DFT results

In5PAs3Sb (R3m) by PET-OMat-S+D3(BJ) (machine-learned potential) => shear modulus (Hill average) 23.60 GPa, Young's modulus (Hill average) 61.38 GPa, elastic constant C11 86.60 GPa, elastic constant C12 34.85 GPa, elastic constant C13 30.48 GPa, elastic constant C33 96.16 GPa
YIr<sub>4</sub>In (F-43m) by GGA-PBEsol => calculated band gap 0.00 eV
Ta<sub>2</sub>WTi<sub>2</sub> (I4mm) by PET-OMat-S (machine-learned potential) => bulk modulus 153 GPa
Ni10SnSi (C2/m) by r²SCAN => mean distance from Sn to its 12 nearest neighbours 2.554 Å, mean distance from Si to its 12 nearest neighbours 2.492 Å
SnSiO<sub>4</sub> (C222<sub>1</sub>) by r²SCAN => lattice constant a 7.206 Å, lattice constant b 7.229 Å, lattice constant c 7.417 Å, density 3.624 g/cm³, mean distance to the nearest neighbour 1.677 Å
NbRuIr (P6<sub>3</sub>/mmc) by HSE (remark: without LO-TO splitting) => top optical phonon 241 cm-1
TaMnIrNi (Pmmm), on the lattice of VMnIrNi by MACE-MPA-0 (machine-learned potential) (remark: without LO-TO splitting) => top optical phonon 268 cm-1
Al3GaPAsSb2 (Amm2) by r²SCAN => energy of formation -0.38 eV/atom
AuScTe<sub>2</sub> (I-42d) by GGA-PBEsol => volume 32.1 Å³/atom
K<sub>2</sub>AgSb (Cmcm), -2.25% uniaxial strain along [100], other dimensions held by r2SCAN+SOC => energy relative to the unstrained cell 2.258 meV/atom, uniaxial stress, positive in tension -0.963 GPa
YScPdCu (F-43m) by r²SCAN => energy of formation -0.56 eV/atom
magnesium metasilicate post-perovskite, +2% uniaxial strain along [010] by RS-DDH => calculated band gap 8.09 eV; vs lab value: unstrained MgSiO3 (enstatite, Pbca): band gap 8.8 eV (300 K, normal-incidence specular reflectance)
YNi (P2<sub>1</sub>/m) by HSE (remark: doubtful: it relaxed to a cell whose proportions differ from the given one's by over 8%) => density of states within about 0.4 eV of the Fermi level 0.568 states/eV per atom, highest zone-centre vibration of the computed cell 177.1 cm⁻¹
GePbSi<sub>2</sub>C<sub>3</sub>Sn (Cm) by PET-OMat-S (machine-learned potential) => shear modulus (Hill average) 56.13 GPa, Young's modulus (Hill average) 143.7 GPa, highest zone-centre vibration of the computed cell 711.0 cm⁻¹, energy of mixing from GeSi3C3Sn and GePb3C3Sn in the Cm structure 65.74 meV/atom, Poisson's ratio (Hill average) 0.280, longitudinal speed of sound in a polycrystal 5.404 km/s
ScCo<sub>2</sub>ZnGe<sub>2</sub> (P-3m1) by vdW-DF2 => density of states within about 0.2 eV of the Fermi level 0.721 states/eV per atom
BeZnS2 (P-4m2) by r²SCAN => lattice constant a 3.610 Å, lattice constant c 5.186 Å, density 3.404 g/cm³, mean distance to the nearest neighbour 2.184 Å, shortest distance from Zn to another atom 2.307 Å
Rb2LiLuF6 (Fm-3m) by HSE06+BSE (remark: doubtful) => binding energy of the lowest direct exciton 3.869 eV, energy of the lowest bright exciton 5.535 eV, refractive index at 589 nm with excitons 1.527
calcite-type magnesium carbonate by GGA-PBEsol => calculated smallest direct gap 5.579 eV
barium calcium tungstate (Ba<sub>2</sub>CaWO<sub>6</sub>) (I4/m) by LAK (remark: doubtful: it includes the strain energy of another functional's geometry) => energy of formation -3.13 eV/atom
Y2CuGa (Fm-3m) by PET-OMAD-S (machine-learned potential) (remark: without LO-TO splitting) => top optical phonon 160 cm-1
Ni2Ir (P-6m2) by optB88-vdW => volume 12.4 Å³/atom
SrPt<sub>5</sub> (P6/mmm) by BEEF-vdW => energy of formation -0.54 eV/atom
Sn<sub>2</sub>Ge<sub>4</sub>SiC (Fmm2) by DFT-LDA => calculated band gap 0.00 eV
Au<sub>5</sub>Al (P-62m) by GGA-PBEsol => density of states within about 0.2 eV of the Fermi level 0.294 states/eV per atom, Drude plasma energy (mean over directions) 7.440 eV, Drude plasma energy (in the basal plane) 6.835 eV, Drude plasma energy (along c) 8.523 eV, resistivity times mean free path, ρλ (mean over directions) 10.18 10⁻¹⁶ Ω m², resistivity times mean free path, ρλ (in the basal plane) 11.72 10⁻¹⁶ Ω m²
MgZnO2 (Cmmm), at 1.5 GPa by GGA-PBEsol => calculated band gap 1.96 eV; vs lab value: Mg0.5Zn0.5O (alloy): band gap 4.5 eV (film)
BaAlGa<sub>2</sub>Si (I4mm) by HSE => density of states within about 0.4 eV of the Fermi level 0.230 states/eV per atom, shear modulus (Hill average) 33.75 GPa, Young's modulus (Hill average) 84.75 GPa, elastic constant C11 80.50 GPa, elastic constant C12 55.94 GPa, elastic constant C13 33.62 GPa
Mg<sub>3</sub>HgO<sub>4</sub> (P3m1) by HSE => calculated band gap 1.45 eV
Ca<sub>4</sub>Po<sub>3</sub>Te (Pm-3m), +3.6% biaxial strain in the (001) plane, other dimensions held by HSE => calculated smallest direct gap 2.325 eV
Hf<sub>2</sub>Zr<sub>2</sub>GeSi (C2) by HSE => calculated band gap 0.00 eV
IrIn<sub>2</sub> (P4/mmm) by AM05 => density of states within about 0.2 eV of the Fermi level 0.291 states/eV per atom, mean Fermi velocity 8.134 10⁵ m/s, shear modulus (Hill average) 47.52 GPa, Young's modulus (Hill average) 124.9 GPa, elastic constant C11 179.3 GPa, elastic constant C12 53.54 GPa
TaSi (Cmcm) by HSE => calculated band gap 0.00 eV
YGa2 (Cmcm), on the lattice of ScGa2 by HSE => calculated band gap 0.00 eV; vs lab value: unstrained YGa2 (C32, P6/mmm): band gap 0 eV (a metal, no gap)